At the r2SCAN meta-GGA level, Pt$_9$FeMo$_2$ [P4/mmm] shows an electronic density of states near the Fermi level (within about 0.4 eV) of 0.930 states/eV per atom, a spin polarization near the Fermi level of 6.62 %, a Voigt–Reuss–Hill shear modulus of 90.60 GPa, a Young's modulus (Voigt–Reuss–Hill average) of 243.5 GPa, a c$_{11}$ of 345.9 GPa and a c$_{12}$ of 233.9 GPa.
At the HSE06+D3 level, C4H10Cl2N10Zn [C2/c] (+3.6% biaxial strain in the (001) plane) shows a longest Cl–neighbour distance in the first coordination sphere of 2.701 Å and an out-of-plane strain ε$_⊥$ for the (001) orientation of -2.007 %.
At the r2SCAN+rVV10 level, Sn3SeTe2 [P-3m1] shows a ρ$_{calc}$ of 6.355 g/cm³, an average nearest-neighbor distance of 3.088 Å, a unit-cell parameter a of 4.402 Å, a unit-cell parameter c of 10.75 Å and an average distance from the Sn site to its first coordination shell of 3.102 Å.
According to revTPSS, AlInSc$_3$N$_5$ [R3m] has an atomic volume of 11 Å³ per atom.
At the r2SCAN meta-GGA level, ZnMg$_4$S$_4$Se [R3m] shows a ρ$_{calc}$ of 2.713 g/cm³, an average nearest-neighbor distance of 2.426 Å, a unit-cell parameter a of 4.002 Å, a unit-cell parameter c of 48.95 Å and a mean bond length between the Mg site and its 4 nearest neighbours of 2.455 Å.
According to r2SCAN meta-GGA, AgMn$_3$Ti$_8$ [P4/mmm] has an atomic volume of 15 Å³ per atom.
At the DFT (PBEsol) level, Al$_5$Mn$_3$ [Cmmm] shows a ΔH$_f$ of -0.2 eV/atom.
At the rVV10 level, Ni$_6$MnTa [P4/mmm] shows an atomic volume of 12 Å³ per atom.